DFT results

Formula, Symmetry, Case, Theory, Specific surface energy [J/m2]
MnP-type PtGe(101) surface, "Pnma, orthorhombic", "Ge-terminated, with Ge and 2 Pt beneath", DFT-r2SCAN, 1.16